Calculated properties

aqueous conversion of [CeF2(H2O)7]²⁺ (tricapped trigonal prismatic, singlet) to [CeF2(H2O)6]²⁺ (dodecahedral, singlet), water gained or lost referenced to the liquid
functional: LC-ωPBE-D3(BJ)/SMD//B3LYP-D4 with no outer waters
remark: not checked against measurements
standard-state Gibbs free energy change (25 °C): -28.4 kJ mol⁻¹

gas-phase dissociative electron attachment e⁻ + Si(NH2)(OMe)3 → Si(NH2)(OMe)2 + OCH3⁻
functional: CCSD(T)//ωB97X-D3(BJ)
remark: not checked against measurements
minimum energy thermochemically required for the reaction at 0 K: 3.84 eV

O-precovered Ru(0001) (0.25 ML, hcp sites, 2×2), C atom (bonded to H and 2 C; one of 4 alike) of intact adsorbed NiCp2, areal coverage of 0.99 per square nanometer
functional: RPBE ΔSCF on r2SCAN+rVV10 geometries
remark: not checked against measurements; partly dissociated, with a bond stretched by over 18%
E$_{B}$(C 1s) + Φ(adsorbate-free surface) − E$_{B}$(C 1s of C bonded to 4 H in gas-phase CH$_{4}$): -2.49 eV

zircon-type HfSiO$_{4}$, vanadium on the hafnium site, total magnetization (μB): 2 for q = -1, 3 for q = -2
functional: r2SCAN
remark: from an extrapolated curve; such barriers missed their lab check, and real ones can be far lower
E$_{b}$,n (classical, CC diagram, q = -1 before capture): 0.03 eV

a single Zn adatom at a B step (with a triangular microfacet) of Ir(111)
functional: PBEsol
remark: the same calculation in r2SCAN+rVV10 missed its lab check on barriers
E$_{d}$ on the upper terrace (hop mechanism): 0.151 eV
barrier to adatom hopping along the ascending step edge, on the lower terrace side: 0.315 eV
barrier for adatom descent by rolling over the step edge, from the upper-edge site: 0.226 eV
additional step-edge barrier for hopping down, taken as descent saddle energy minus terrace saddle energy: 0.000 eV

outward nitrogen transport at the (111)-oriented platinum surface, 10.6 N/nm² adlayer (5 per cell), initial state: weakest-bound atom at its most stable site up to 2.15 Å deep, final state: at its most stable surface site, others adsorbed throughout
functional: rev-vdW-DF2 + harmonic transition-state theory
remark: not checked against measurements
lg(k/s⁻¹) at 200 °C: -1.4
lg(k/s⁻¹) at 300 °C: 1.1
lg(k/s⁻¹) at 400 °C: 2.9

amorphous oxide with a metal composition of In:Ga:Zn = 2:3:1, O atom (neighbours Ga at 1.97 Å (which has 5 O), Ga at 2.02 Å (5 O), In at 2.29 Å (6 O), In at 2.31 Å (6 O)), quench 2, defect-free, rearranged to lower energy, 1 eV broadening, energies calibrated to expt. ZnO peak
functional: r2SCAN with a full core hole
remark: not checked against measurements; a learned potential made the glass
O K-edge absorption intensity at the top of peak 1 of 3 (as a cross section): 1.61 Mb
maximum cross-section σ$_{max}$ of O K-edge absorption peak 2 of 3: 0.76 Mb
O K-edge absorption cross section at the 3rd of 3 peaks: 0.55 Mb

sinoite (Si$_{2}$N$_{2}$O), (Al$_\text{Si}$–Al$_\text{Si}$) defect complex, charge -1, spin 1/2, about C1 symmetry, nucleus: Si with 1 O at 1.62 Å and 3 N at 1.71 to 1.73 Å, 1.73 Å from the atom with the most spin
functional: r2SCAN on HSE06 geometries
integrated spin magnetization in the atom's Voronoi volume: 0.001 electrons

amorphous In-Ga-Zn oxide (In:Ga:Zn = 1:1:2), O atom (of a hydroxyl; neighbours Zn at 1.99 Å (which has 4 O), Zn at 2.14 Å (5 O), In at 2.26 Å (5 O); H at 0.989 Å; 0.99 Å from the defect) at interstitial H (charge -1; as a hydroxyl; nearest metals Zn at 2.5 Å, Zn at 2.6 Å, Zn at 2.6 Å, Zn at 2.6 Å and In at 2.7 Å)
functional: r2SCAN
remark: such values missed their lab check; a learned potential made the glass; it may ionize in a larger cell; metals trap two of the electrons, and in HSE06 such forms are almost never as stable as charge +1; includes a lasting rearrangement of the glass
electric quadrupole coupling constant C_Q of the O-17 nucleus: -4.28 MHz
η$_{Q}$: 0.67

α-cristobalite SiO$_{2}$(101) surface with 4.9 OCH$_{3}$ groups per nm², surface O atom (bonded to C and Si, and to Al of the adsorbate; 0.9 Å below the adsorbate-free surface's top heavy atom) beside reacted AlMe2Cl (split into CH3AlCl (on O) and C2H6 (with CH3 from the slab, with no bond to the surface)), areal coverage of 0.61 per square nanometer
functional: r2SCAN ΔSCF on r2SCAN+rVV10 geometries
remark: its lab check passed, but had no case like this; other products may be lower
E$_{B}$(O 1s) (adsorbate-free surface E$_{vac}$ = 0, calibrated to one experimental line): 538.47 eV
binding energy offset of the oxygen 1s photoemission peak from the substrate's own peak: 1.62 eV
O 1s core-level shift excluding final-state screening, relative to the same line of the substrate: 1.65 eV
final-state component of the O 1s CLS (referenced to the substrate line): -0.03 eV

surface reaction SiH$_{2}$F$_{2}$(a) → SiHF$_{2}$(a) + H(a) on the Si termination of HfSi(210) (unit cell axes b < c < a)
functional: optB88-vdW//rev-vdW-DF2
remark: the same calculation in rev-vdW-DF2 missed its lab check
E$_{a}$ from the adsorbed reactant: 0.30 eV
transition-state level on the energy profile, with the gas-phase reactant as zero: -1.00 eV

GaN(0001) with 75% of a monolayer of Cl, counted per top Ga atom, one impact of a neutral 50 eV Ar atom, incident along the normal, on a line that passes 1.65 Å from Cl 1.8 Å above the top and 1.91 Å from Cl 1.8 Å above the top, slab temperature 0 K, depth below the host's uppermost atom (above it counts as negative)
functional: r2SCAN molecular dynamics
remark: the total energy wasn't well conserved; one trajectory, not a mean
kinetic energy of the substrate at t = 664.4 fs: 7.84 eV

gaseous CF3CH2OH, name: 2,2,2-trifluoroethanol
functional: G0W0@ωB97X-D3(BJ)//ωB97X-D3(BJ)
remark: not checked against measurements
E$_{B}$ of occupied level 12 (numbered from the HOMO, degenerate levels grouped): 20.5 eV
E$_{B}$ of occupied level 13 (numbered from the HOMO, degenerate levels grouped): 22.8 eV
E$_{B}$ of occupied level 14 (numbered from the HOMO, degenerate levels grouped): 25.5 eV
E$_{B}$ of occupied level 15 (numbered from the HOMO, degenerate levels grouped): 33.0 eV
E$_{B}$ of occupied level 16 (numbered from the HOMO, degenerate levels grouped): 38.5 eV
E$_{B}$ of occupied level 17 (numbered from the HOMO, degenerate levels grouped): 41.2 eV

bixbyite In$_{2}$O$_{3}$ (Ia$\bar{3}$, no. 206), (Mo$_\text{In}$–F$_\text{i}$) defect complex, charge +1, spin 1/2, on the In site with 6 O at a mean 2.19 Å, about C1 symmetry, nucleus: In with 6 O at 2.11 to 2.27 Å, 3.39 Å from the atom with the most spin
functional: DD-PBE0 on HSE06 geometries
remark: the isotropic part lacks core polarization
Fermi contact hyperfine parameter a of ¹¹⁵In: 109 MHz
axial component of the ¹¹⁵In hyperfine tensor, (A∥ − a$_{iso}$)/2: 3.37 MHz

Ge(110) surface with all other surface sites capped by H, reaction B(CH3)3(g) → B(CH3)2* + CH3* (dissociative adsorption) at two bonded surface atoms (bare Ge and bare Ge), surface supercell of 1.36 nm²
functional: RPBE//r2SCAN+rVV10
remark: r2SCAN+rVV10 missed its lab check on barriers
activation barrier relative to the adsorbed state: 1.21 eV
ΔE$_{TS}$ with reactants at infinite separation as reference: 1.46 eV
ΔE‡_rev: 1.46 eV
overall energy barrier (largest rise from any state to a later one): 1.46 eV

isolated Rh adatom on TiN(111) with F adsorbed at full coverage on the would-be N sites of the next layer, incl. any reaction with the surface
functional: r2SCAN+rVV10
remark: this method missed its lab check; it reacts with the surface, and a lower structure may well be missing; an idealized termination
binding energy relative to the free atom (positive = bound): 2.66 eV

pristine MgO(100), C atom (bonded to O and Mo, and to O of the surface) of intact adsorbed Mo(CO)6, areal coverage of 0.71 per square nanometer
functional: r2SCAN ΔSCF on r2SCAN+rVV10 geometries
remark: its lab check passed, but had no case like this; a bond of the surface opens; less sure, as electrons probably drifted into a level that the hole pulls down
E$_{B}$(C 1s) (adsorbate-free surface E$_{vac}$ = 0, calibrated to one experimental line): 291.43 eV

zinc blende GaAs, (Si$_\text{Ga}$–H$_\text{i}$) defect complex, charge +1, spin 1/2, about C3v symmetry, nucleus: Ga with 4 As at 2.44 to 2.46 Å, 5.88 Å from the atom with the most spin, mean of 3 alike
functional: r2SCAN on HSE06 geometries
remark: this charge is never the stable one; the isotropic part lacks core polarization; in a test radical the isotropic part was over 25% off the all-electron value
gallium-69 contact hyperfine constant: 46.8 MHz
⁶⁹Ga anisotropic hyperfine parameter b (A∥ = a + 2b): 3.85 MHz

adsorbate-free Co (0001) facet, Cl atom (bonded to Zr, and to 2 Co of the surface; one of 2 alike) of intact adsorbed ZrCl4, areal coverage of 1.19 per square nanometer
functional: RPBE ΔSCF on r2SCAN+rVV10 geometries
remark: not checked against measurements
Cl 2p3/2 binding energy shift relative to Cl bonded to Zr in gas-phase ZrCl$_{4}$ (work function of the adsorbate-free surface added): -2.18 eV

F⁻ attack on a SiF$_{3}$-Ge(GeH$_{3}$)$_{3}$ cluster representing SiGe with Si–Ge bond rupture in aqueous medium, with 3 extra explicit water molecules and 1 M etchant, via an associative route
functional: PBE0-D3(BJ)/SMD//B3LYP-D4
remark: this method missed its lab check; no saddle was found, so a constrained structure stands in for it
Gibbs free energy change at 25 °C from the separated reactants to transition state 1 (Si-F bond-forming step): 36.8 kJ mol⁻¹

amorphous In-Ga oxide (In:Ga = 1:2), O atom (bonded to 1 In and 2 Ga at 1.83 to 2.07 Å), defect-free, quenched sample 4
functional: r2SCAN
remark: such values missed their lab check; a learned potential made the glass
electric quadrupole coupling constant C_Q of the O-17 nucleus: 5.43 MHz
η$_{Q}$: 0.34

alpha-Al$_{2}$O$_{3}$, (Cl$_\text{O}$–Ga$_\text{Al}$) defect complex, charge +2, spin 1/2, about C1 symmetry, nucleus: Al with 6 O at 1.81 to 2.02 Å, 1.86 Å from the atom with the most spin
functional: HSE06
remark: the sign means little, as η is near 1
²⁷Al C$_{Q}$: -3.24 MHz
quadrupolar asymmetry parameter η$_{Q}$: 0.92

Hf$_{0.5}$Zr$_{0.5}$O$_{2}$ (polar orthorhombic, No. 29) doped with Sr and Ta on 3.12% and 6.25% of the cation sites respectively, zero external stress, single Zr$_{15}$Hf$_{14}$Ta$_{2}$SrO$_{64}$ SQS cell, concerted ferroelectric switching via tetragonal geometry
functional: LDA
remark: not checked against measurements
energy barrier for polarization reversal: 48.2 meV per formula unit
energy of the switched state referenced to the as-built state, dopants staying on the same sites: -5.8 meV per formula unit
half of the polarisation reversal 2P_s along the c-axis: 56.8 μC cm⁻²

wurtzite AlN (P63mc), S on N's site next to Ti on Al's site, in its lowest form at each charge
functional: r2SCAN
remark: not checked against measurements
relaxation volume in charge state 0: 17.2 Å3
formation energy sensitivity to equibiaxial tensile strain in the (001) plane for the defect with charge 0, ∂E$_{form}$/∂ε: -388 meV/%
dE_f/dε (uniaxial stress ∥ [100], tensile ε > 0, q = 0): -138 meV/%

the third transition state in the aqueous cleavage of the Ge-Ge bond of GeH2-Ge on an edge of a ten-atom cage cut from germanium and capped with H, as on a (100) face (a cluster model of germanium) by F⁻, 3 further explicit waters, etchant at 1 mol/L, direct path with no adduct; at this point: Ge-F breaks and H transfer
functional: B3LYP-D4/C-PCM
Ge-Ge bond distance (bond to the leaving group): 4.037 Å
absolute value of the imaginary frequency: 1447 cm^-1

(100) face of ZnCl$_{2}$ in the δ phase, reaction Zn(tfac)* + Cl* + Htfac(g) → Zn(tfac)2* + HCl(g) (tfac = trifluoroacetylacetonate) at a top Zn atom (originally bonded to 4 Cl), cell area 1.82 nm²
functional: RPBE//r2SCAN+rVV10
remark: not checked against measurements; a state may be metastable
reaction energy for uptake of the ligand: 1.50 eV

gaseous PdS, name: palladium monosulfide
functional: G0W0@ωB97X-D3(BJ)//ωB97X-D3(BJ)
remark: not checked against measurements
E$_{B}$ of occupied level 7 (numbered from the HOMO, degenerate levels grouped): 11.9 eV
E$_{B}$ of occupied level 8 (numbered from the HOMO, degenerate levels grouped): 12.4 eV
E$_{B}$ of occupied level 9 (numbered from the HOMO, degenerate levels grouped): 20.0 eV
E$_{B}$ of occupied level 10 (numbered from the HOMO, degenerate levels grouped): 21.8 eV

HfO2/SiO2 on Si0.75Ge0.25(001) strained to Si, Ge atom (bonded to 2 Si at 2.33 to 2.38 Å, 1 Al at 2.38 Å and 1 Ge at 2.42 Å; bonded to the added Al; 1.8 Å into the Si0.75Ge0.25 from the Si0.75Ge0.25/SiO2 interface at the channel's lower face) at a Si dangling bond (backed by two Ge and one O) with Al in place of the Si (charge 0; 0.7 Å into the Si0.75Ge0.25 from the Si0.75Ge0.25/SiO2 interface at the channel's lower face) in a stack
functional: r2SCAN ΔSCF on HSE06 geometries
remark: atoms' shifts narrowly missed their lab check; one small model of the interface; the alloy is an ordered stand-in
change in the same atom's Ge 2p binding energy on introducing the defect: -0.18 eV

the aqueous cleavage of the Ge-N bond of Ge(OH)3-NHGeH3 (a cluster model of germanium oxynitride) by water, 3 further explicit waters, in pure water, an alternative to the lowest path found, associative path
functional: ωB97M-V/C-PCM//B3LYP-D4
remark: this method missed its lab check
Gibbs free energy barrier at 25 °C (largest rise from the reactants or any preceding minimum): 64.0 kJ mol⁻¹

fluorinated (111) surface of cubic bixbyite Y$_{2}$O$_{3}$, 3.1 F atoms/nm², ligand transfer F* + SiCl2(CH3)2 → Cl* + SiFCl(CH3)2, which hands Cl to a top Y atom (originally bonded to 3 O and 3 F), cell area 1.94 nm²
functional: rev-vdW-DF2//r2SCAN+rVV10
remark: not checked against measurements; the reagent may bind far more strongly at the surface's O
E$_{ads}$ of the reactant prior to reaction (more negative = stronger binding): -0.68 eV

N_O defect near the interface between amorphous Al$_{2}$O$_{3}$ and the amorphous InGa$_{3}$Zn$_{2}$O$_{8}$ beneath it, at a depth of 1.2 Å in amorphous Al$_{2}$O$_{3}$ from interface 1, with 2 Al and 1 Ga nearest neighbors
functional: HSE06
remark: one site in one model; a metastable level; includes a wider rearrangement of the stack; not converged with the cell's size; an unsure charge correction; this method missed its lab check
Fermi level above the amorphous InGa$_{3}$Zn$_{2}$O$_{8}$ VBM at which charge states +4 and +3 have equal formation energy: 1.89 eV
CTL (+4/+3) depth below the a-InGa$_{3}$Zn$_{2}$O$_{8}$ CBM: 0.97 eV
Fermi level above the amorphous Al$_{2}$O$_{3}$ VBM at which charge states +4 and +3 have equal formation energy: 1.61 eV
CTL (+4/+3) depth below the a-Al$_{2}$O$_{3}$ CBM: 3.83 eV

amorphous Ta3N5, reaction Ta-N + NH3 → Ta-NH2 + H-N of one molecule with one Ta-N bond, lowest found in a search over such bonds
functional: rev-vdW-DF2 on r2SCAN+rVV10 geometries
remark: the same calculation in r2SCAN+rVV10 missed its lab check on reaction energies; a learned potential made the glass; the search is unsure in glasses with a metal; the attacked bond doesn't fully break
E(product) − E(empty glass) − E(free molecule): -0.50 eV